Computed values

Task: estimate the r2SCAN+U result for MgFeP$_{2}$O$_{7}$ [P$\bar{1}$].
Answer: elastic tensor component C$_{44}$ 48.8 GPa, elastic tensor component C$_{55}$ 65.3 GPa, elastic tensor component C$_{66}$ 75.3 GPa, elastic tensor component C$_{14}$ 2.6 GPa, elastic tensor component C$_{15}$ 28.1 GPa and elastic tensor component C$_{16}$ -6.0 GPa